Simulation summary

1. Hf⁺ + NH3 + 2e⁻ product channel in the electron ionization of gas-phase Hf(NH3): PBE0-D3(BJ)//ωB97X-D3(BJ) (remark: not checked against measurements; an atom's spin-orbit lowering may be too small) thermodynamic threshold (T = 0 K) 7.24 eV
2. gas-phase ion-pair formation e⁻ + BCl2(NEtMe) → BCl(NEtMe)⁺ + Cl⁻ + e⁻: PBE0-D3(BJ)//ωB97X-D3(BJ) (remark: not checked against measurements) thermodynamic threshold (T = 0 K) 7.88 eV
3. the gas-phase dissociative ionization e⁻ + SnHBr2 → SnBr2 + H⁺ + 2 e⁻: r2SCAN-D4//ωB97X-D3(BJ) (remark: not checked against measurements) thermodynamic threshold (T = 0 K) 14.79 eV
4. gas-phase dissociative electron attachment e⁻ + Rh(thd)(CO)2 → Rh(thd)(CO)⁻ + CO, thd: 2,2,6,6-tetramethyl-3,5-heptanedionato: PBE0-D3(BJ)//ωB97X-D3(BJ) (remark: not checked against measurements) thermodynamic threshold (T = 0 K) 0.74 eV
5. electron-induced dipolar dissociation of gaseous ClCO into O⁻ and CCl⁺: B2GP-PLYP-D3(BJ)//ωB97X-D3(BJ) (remark: not checked against measurements) thermodynamic threshold (T = 0 K) 14.74 eV
6. dissociative electron ionisation of an isolated Pt(CO)3 molecule into Pt(CO)2⁺, neutral CO and 2 outgoing electrons: B2GP-PLYP-D3(BJ)//ωB97X-D3(BJ) (remark: not checked against measurements) thermodynamic threshold (T = 0 K) 10.16 eV
7. gas-phase dissociative electron attachment e⁻ + BMe3(NMe3) → BMe2(NMe3) + CH3⁻: r2SCAN-D4//ωB97X-D3(BJ) (remark: not checked against measurements) thermodynamic threshold (T = 0 K) 3.78 eV
8. the gas-phase ion-pair formation e⁻ + SnF2(NH2)2 → SnF(NH2)2⁺ + F⁻ + e⁻: ωB97M-V//ωB97X-D3(BJ) (remark: not checked against measurements) thermodynamic threshold (T = 0 K) 9.10 eV
9. gas-phase dissociative ionization e⁻ + Cp → C5H4 (SMILES [C]1C=CC=C1) + H⁺ + 2 e⁻, parent molecule: cyclopentadienyl radical: r2SCAN-D4//ωB97X-D3(BJ) (remark: not checked against measurements) thermodynamic threshold (T = 0 K) 18.25 eV
10. the gas-phase dissociative ionization e⁻ + Al(iBu)Cl2 → Al(iBu)Cl + Cl⁺ + 2 e⁻: CCSD(T)//ωB97X-D3(BJ) (remark: not checked against measurements) thermodynamic threshold (T = 0 K) 18.00 eV
11. the gas-phase ion-pair formation e⁻ + Mo(CO)2 → Mo(CO)⁻ + CO⁺ + e⁻: PBE0-D3(BJ)//ωB97X-D3(BJ) (remark: not checked against measurements; a ground state's spin is unsure) thermodynamic threshold (T = 0 K) 15.11 eV
12. gas-phase dissociative ionization e⁻ + SiH2Et → SiH2⁺ + C2H5 + 2 e⁻: ωB97M-V//ωB97X-D3(BJ) (remark: not checked against measurements) thermodynamic threshold (T = 0 K) 11.52 eV
13. the gas-phase dissociative ionization e⁻ + MoOBr2 → MoOBr⁺ + Br + 2 e⁻: r2SCAN-D4//ωB97X-D3(BJ) (remark: not checked against measurements) thermodynamic threshold (T = 0 K) 12.11 eV
14. gas-phase dissociative electron attachment e⁻ + Ta(OMe)4 → Ta(OMe)3 + OCH3⁻: r2SCAN-D4//ωB97X-D3(BJ) (remark: not checked against measurements) thermodynamic threshold (T = 0 K) 2.56 eV
15. electron-attachment-induced dissociation of gaseous AsI into As⁻ and a neutral iodine atom: CCSD(T)//ωB97X-D3(BJ) (remark: not checked against measurements) thermodynamic threshold (T = 0 K) 1.20 eV
16. gas-phase ion-pair formation e⁻ + RhCp(C2H4)2 → Rh(C2H4)2⁺ + Cp⁻ + e⁻: PBE0-D3(BJ)//ωB97X-D3(BJ) (remark: not checked against measurements; a ground state's spin is unsure) thermodynamic threshold (T = 0 K) 8.50 eV